DFT results

According to r²SCAN, the Σ51 (551)[1-10] symmetric tilt grain boundary in fcc Ag has a shortest Ag-Ag distance of 2.64 Å.